Simulation summary

| crystal | system | theory | remark | result |
|---|---|---|---|---|
| InGaZnO₄ in a low-density amorphous state at 5.24 g/cm³ | O atom (of those within 4 Å) whose 1s level changes most at an O vacancy (charge 0) | r2SCAN with half a core hole | such values missed their lab check; a learned potential made the glass; some sites aren't minima in HSE06; some sites include a lasting rearrangement of the glass | change in centroid energy of an atom's O K-edge absorption on introducing the defect, average of 33 sites -0.02 eV; shift in the center of gravity of the O K-edge absorption spectrum relative to the same atom in the defect-free structure, lowest value among 33 sites -0.40 eV; O K-edge absorption centroid shift relative to the same atom without the defect, maximum over 33 sites 0.61 eV; O K-edge XAS centroid shift std. dev. (1σ, 33 sites) 0.25 eV; ⟨ΔE_centroid⟩ (O K-edge XAS, same atom with defect minus without, mean over the 4 sites bonded to 1 Ga and 2 Zn) 0.02 eV; ⟨ΔE_centroid⟩ (O K-edge XAS, same atom with defect minus without, mean over the 3 sites bonded to 1 Ga and 3 Zn) -0.10 eV |
| amorphous In-Ga-Zn oxide (In:Ga:Zn = 3:1:2) | O atom (of those within 4 Å) whose 1s level changes most at an O vacancy (charge +2) | r2SCAN with half a core hole | such values missed their lab check; a learned potential made the glass; some sites aren't minima in HSE06; some sites include a lasting rearrangement of the glass | O K-edge XANES centre-of-gravity shift relative to the defect-free host at the same atom, averaged over the 3 sites coordinated by 3 In -0.02 eV; O K-edge XAS centroid shift versus the same atom in the defect-free cell, averaged over 3 sites with 1 In, 1 Ga and 1 Zn neighbours -0.32 eV |